Calculated properties

reaction Al(hfac)I* → AlI* + hfac* on Al/Cu-terminated θ-CuAl2(101), hfac: hexafluoroacetylacetonate by rev-vdW-DF2 (remark: this method missed its lab check; the surface itself rearranges) -> intrinsic activation energy of the surface step, from the adsorbed reactant 1.39 eV